{"compound": "exchange reaction TiF₄(g) + SiCl₄(g) → TiClF₃(g) + SiCl₃F(g)", "method": "PBE0-D3(BJ)//ωB97X-D3(BJ)", "remark": "not checked against measurements", "singlet TS enthalpy relative to isolated reactants (T = 298 K) [kJ mol⁻¹]": 78.5}
{"compound": "amorphous SiO2 with 4.1 OH per nm²", "system": "reaction C4H12NOSi* + H* → C4H13NOSi at a full inhibitor layer of bis(dimethylamino)dimethylsilane (bound by SiMe2(NMe2)2 + H* → SiC4H12N* + C2H7N; 2.1 per nm²), 1.45 nm² cell", "method": "transition-state theory on HSE06-D3(BJ)//r²SCAN+rVV10", "remark": "r2SCAN+rVV10 missed its lab check on layers' densities and losses; a lower path may exist; one patch of a glass that a learned potential made; the products lie above the transition state; the slab has a lower form", "Arrhenius parameter Ea for the forward rate constant at 250 °C [eV]": 1.61, "log10 of the forward reaction rate constant in s⁻¹, T = 250 °C": -2.7}
{"compound": "adsorbate-free CoSi₂(111) cut to expose an intact Si-Co-Si sandwich layer", "system": "surface Co atom (bonded to H and 7 Si; 0.5 Å below the adsorbate-free surface's top heavy atom) beside reacted SiH4 (split into SiH3 (on Co) and H (on Co and Si)), coverage 0.91 × 10¹⁴ cm⁻²", "method": "r²SCAN ΔSCF on r²SCAN+rVV10 geometries", "remark": "its lab check passed, but had no case like this; other products may be lower", "Co 2p3/2 BE shift from the substrate signal [eV]": -0.11, "initial-state component of the Co 2p3/2 binding energy shift with respect to the substrate line [eV]": 0.04, "core-hole screening contribution to the Co 2p3/2 BE shift relative to the substrate signal [eV]": -0.15}
{"compound": "Mo (molybdenum)", "space_group": "Im3̄m", "system": "ledge along [010] on the (100)-oriented surface, obtained from the unreconstructed stepped (501) surface with single-layer steps and 7.8 Å terraces", "method": "r²SCAN+rVV10 on rescaled PBEsol geometries", "remark": "such dipoles came out smaller than the few measured ones", "step dipole per period along the edge (positive values lower the work function) [D]": 0.011}
{"compound": "gaseous OsBr4", "system": "name: osmium tetrabromide", "method": "PBE0-D3(BJ)//ωB97X-D3(BJ)", "remark": "not checked against measurements", "vertical detachment energy of the anion [eV]": 4.04}
{"compound": "the reaction Al(CH3)2ClI* → Al(CH3)ClI* + CH3* on Al-terminated θ-CuAl2(001)", "method": "optB88-vdW//rev-vdW-DF2", "remark": "the same calculation in rev-vdW-DF2 missed its lab check", "activation barrier relative to the adsorbed reactant [eV]": 0.22}
{"compound": "H at a subsurface interstitial site of Si-terminated IrSi(011)", "system": "axes b < a < c, the most weakly bound atom of an adsorbed layer of 10.2 H atoms/nm² (8 per cell), with the others left on the surface, most stable site up to 2.15 Å deep", "method": "BEEF-vdW on rescaled rev-vdW-DF2 geometries", "remark": "the same calculation in rev-vdW-DF2 missed its lab check on pure metals", "relative energy (on-surface hydrogen taken as zero) [eV]": 1.54}
{"compound": "wurtzite AlN with Mg on 16.7% of the cation sites and Ta on 8.33% of the cation sites", "system": "stress-free, one quasi-random Al36Mg8Ta4N48 cell, uniform polarization reversal through the layered hexagonal structure", "method": "r2SCAN", "remark": "the same calculation in r2SCAN+rVV10 missed its lab check; real films switch at far lower fields", "theoretical intrinsic coercivity from the steepest slope of the polarization-reversal path, forward [MV/cm]": 21.8, "intrinsic Ec from the steepest slope of the path (backward) [MV/cm]": 20.3}
{"compound": "the gas-phase dissociation GaFCl⁻ → GaCl + F⁻", "method": "ωB97M-V//ωB97X-D3(BJ)", "remark": "not checked against measurements", "E_diss at 0 K [eV]": 2.72}
{"compound": "amorphous HfO2 with 6.7 OH per nm²", "system": "reaction O-H* + HfCp(NMe2)3 → O-Hf(C5H5)(NMe2)2* + HNMe2 (HfCp(NMe2)3 = (cyclopentadienyl)tris(dimethylamido)hafnium) at a full inhibitor layer of isopropanol (bound by iPrOH + OH* → C3H7O* + H2O; 5.0 per nm²), 1.19 nm² cell", "method": "optB88-vdW//r²SCAN+rVV10", "remark": "not checked against measurements; a surface atom is drawn up, over an unknown barrier; from a constrained structure, not a true saddle; one patch of a glass that a learned potential made", "ΔE‡ relative to the separated reactants [eV]": 5.44, "Ea from the adsorbed state [eV]": 6.48, "increase in TS energy caused by the inhibitor, relative to the uninhibited surface, each at its best site [eV]": 7.18}
{"compound": "the gas-phase reaction Zr(CF3)(OMe)3 → Zr(OMe)3 + CF3", "method": "a collision-limit estimate on r²SCAN-D4//PBE0-D3(BJ)", "remark": "not checked against measurements", "upper limit of log10 k∞ (k∞ in s⁻¹) at 200 °C": -12.3, "upper limit of log10 k∞ (k∞ in s⁻¹) at 300 °C": -6.7, "upper limit of log10 k∞ (k∞ in s⁻¹) at 400 °C": -2.7}
{"compound": "trimethyl(pyrrolidino)silane adsorbed on hydroxylated α-Al2O3(0001), with 15.3 bridging OH per nm²", "system": "coverage 0.73 per nm², intact", "method": "RPBE-D3//r²SCAN+rVV10", "remark": "not checked against measurements", "adsorbate binding energy Eb (more negative = stronger binding) [eV]": -0.95}
{"compound": "substitution of F⁻ for H₂O in [MnF(H₂O)₅]⁺ to form [MnF₂(H₂O)₄] in aqueous solution", "method": "LC-ωPBE-D3(BJ)/SMD//B3LYP-D4 with no outer waters", "remark": "the same calculation in ωB97M-V/SMD missed its lab check; the method's mean absolute error on like measurements is 8.8 log units", "log10 of the stability constant at 25 °C": 9.9}
{"compound": "adsorbed cyclo-CH(CH₂CH₃)CH₂CH₂CH₂CH₂CH₂ on the (101̄1) surface of ruthenium", "method": "RPBE//rev-vdW-DF2", "remark": "the same calculation in rev-vdW-DF2 missed its lab check", "adsorption energy ΔE_ads (exothermic negative) [eV]": 0.37, "formation energy w.r.t. CH₄(g) + H₂(g) [eV]": 6.67}
{"compound": "C54 TiSi₂ with Al substituted on Si sites at the (113) twin boundary", "system": "A = 0.72 nm² per solute, unit cell set with c > b > a", "method": "PBEsol", "remark": "not checked against measurements; the fracture surfaces are metastable", "change in Griffith work of interfacial separation per solute atom (Rice-Wang, negative if embrittling), solute at the energetically preferred site on either fracture surface [eV]": 0.09}
{"compound": "gas-phase reaction TiCl3(NH2) → TiCl2(NH2) + Cl", "method": "a collision-limit estimate on ωB97M(2)//PBE0-D3(BJ)", "remark": "not checked against measurements", "upper limit of log10 k∞ (k∞ in s⁻¹) at 200 °C": -26.5, "upper limit of log10 k∞ (k∞ in s⁻¹) at 300 °C": -19.0, "upper limit of log10 k∞ (k∞ in s⁻¹) at 400 °C": -13.7}